Computed values

RPBE run on Co at the Σ11 (113)[11̄0] symmetric tilt grain boundary of fcc Rh, solute coverage of one atom per 0.84 nm² (remark: the same calculation in r2SCAN missed its lab check) finished: solute segregation energy to the lowest-energy site from a substitutional site in bulk Rh (negative if bound) = -0.08 eV